{"compound": "orthorhombic LuRuB2", "space_group": "Pnma, No. 62", "system": "wavelength: 633, thickness: 10", "method": "r2SCAN", "C*": 10, "total solar absorptance of a smooth, flat surface [%]": 50, "luminous transmittance in daylight (10 nm film) [%]": 23, "spectral width of the hyperbolic region [eV]": 0.00, "difference in %R between polarizations (λ = 633 nm) [points]": 5}
{"compound": "SrRu2P2", "space_group": "I4/mmm", "system": "wavelength: 633, thickness: 10", "method": "r2SCAN", "C*": 8, "total solar absorptance of a smooth, flat surface [%]": 55, "luminous transmittance in daylight (10 nm film) [%]": 36, "spectral width of the hyperbolic region [eV]": 0.00, "difference in %R between polarizations (λ = 633 nm) [points]": 4}
{"compound": "cubic Nb13Pt3", "space_group": "Fm-3, No. 202", "system": "wavelength: 633, thickness: 10", "method": "r2SCAN", "C*": 2, "total solar absorptance of a smooth, flat surface [%]": 31, "luminous transmittance in daylight (10 nm film) [%]": 12, "spectral width of the hyperbolic region [eV]": 0.00, "difference in %R between polarizations (λ = 633 nm) [points]": 0}
{"compound": "monoclinic ZrTe3", "space_group": "P2_1/m, No. 11", "system": "wavelength: 633, thickness: 10", "method": "r2SCAN", "C*": 5, "total solar absorptance of a smooth, flat surface [%]": 56, "T_vis (10 nm film) [%]": 48, "spectral width of the hyperbolic region [eV]": 0.36}
{"compound": "ThBeGe", "space_group": "P63/mmc", "system": "wavelength: 633, thickness: 10", "method": "r²SCAN+rVV10", "C*": 6, "total solar absorptance of a smooth, flat surface [%]": 47, "luminous transmittance in daylight (10 nm film) [%]": 24, "spectral width of the hyperbolic region [eV]": 0.00, "difference in %R between polarizations (λ = 633 nm) [points]": 1}
{"compound": "tetragonal BaIn2Pb2", "space_group": "I4/mmm, No. 139", "system": "wavelength: 300, thickness: 10", "method": "PBEsol", "C*": 1, "total solar absorptance of a smooth, flat surface [%]": 37, "luminous transmittance in daylight (10 nm film) [%]": 16, "spectral width of the hyperbolic region [eV]": 0.00, "difference in %R between polarizations (λ = 300 nm) [points]": 8}
{"compound": "Ca3Zn2Ga2", "space_group": "Immm", "system": "wavelength: 633, thickness: 10", "method": "r²SCAN+rVV10", "C*": 6, "total solar absorptance of a smooth, flat surface [%]": 35, "luminous transmittance in daylight (10 nm film) [%]": 32, "spectral width of the hyperbolic region [eV]": 0.00, "difference in %R between polarizations (λ = 633 nm) [points]": 6}
{"compound": "tetragonal LaAuSb2", "space_group": "P4/nmm, No. 129", "system": "wavelength: 633, thickness: 10", "method": "PBEsol", "C*": 3, "total solar absorptance of a smooth, flat surface [%]": 42, "T_vis (10 nm film) [%]": 18, "spectral width of the hyperbolic region [eV]": 0.11}